Relaxed structures from a DFT study of a free-standing 0.74 nm diameter [10-10] nanowire of Cu2Al3 (P-3m1); 21 atoms per repeat

They can include metastable forms, forms that only their symmetry keeps from distorting, and reference structures, such as a clean host or a free molecule. Many lattices were held, and may come from another functional.

A wire (13 Al and 8 Cu atoms), relaxed in PBEsol:
21
Lattice="7.0949 0 0 0 18.2 0 0 -9.1 15.7617" pbc="T F F"
Al 5.915 5.519 5.477
Al 3.46 6.108 5.605
Al 2.517 3.562 5.793
Cu 1.187 5.657 5.803
Al 5.92 2.283 6.121
Cu 1.143 1.92 6.905
Cu 4.714 4.19 7.183
Al 6.995 7.176 7.289
Al 0.143 4.231 7.507
Cu 4.659 6.922 7.473
Al 3.662 1.853 7.571
Cu 2.271 7.088 7.59
Cu 2.501 4.529 8.117
Cu 6.142 2.254 8.578
Cu 5.821 5.594 9.079
Al 1.626 2.399 9.214
Al 1.012 6.155 9.486
Al 3.613 6.337 9.601
Al 4.32 3.536 9.677
Al 6.871 3.838 10.41
Al 2.281 4.397 11.019

A wire (13 Al and 8 Cu atoms), relaxed in PBEsol:
21
Lattice="7.0949 0 0 0 18.2 0 0 -9.1 15.7617" pbc="T F F"
Al 5.931 5.635 5.568
Al 3.465 6.026 5.738
Al 2.427 3.536 5.763
Cu 1.185 5.691 5.85
Al 5.923 2.154 6.173
Cu 1.134 1.87 6.929
Cu 4.72 4.135 7.118
Al 7.044 7.268 7.321
Al 0.137 4.186 7.465
Cu 4.699 7.092 7.471
Al 3.636 1.856 7.555
Cu 2.303 7.128 7.621
Cu 2.505 4.503 8.08
Cu 6.144 2.235 8.617
Cu 5.835 5.598 8.98
Al 1.617 2.396 9.22
Al 1.029 6.121 9.451
Al 3.644 6.314 9.548
Al 4.327 3.553 9.643
Al 6.861 3.867 10.386
Al 2.296 4.387 11.003

A wire (13 Al and 8 Cu atoms), relaxed in r2SCAN:
21
Lattice="7.0949 0 0 0 18.2 0 0 -9.1 15.7617" pbc="T F F"
Al 5.927 5.685 5.595
Al 3.467 6.042 5.749
Al 2.426 3.562 5.758
Cu 1.186 5.722 5.846
Al 5.917 2.129 6.188
Cu 1.137 1.871 6.889
Cu 4.723 4.126 7.095
Al 0.135 4.183 7.432
Al 7.044 7.261 7.362
Al 3.623 1.877 7.529
Cu 4.693 7.085 7.499
Cu 2.299 7.126 7.651
Cu 2.507 4.499 8.079
Cu 6.129 2.252 8.618
Cu 5.826 5.587 8.983
Al 1.612 2.397 9.185
Al 1.023 6.092 9.456
Al 4.317 3.548 9.645
Al 3.631 6.287 9.574
Al 6.868 3.856 10.37
Al 2.285 4.362 10.995
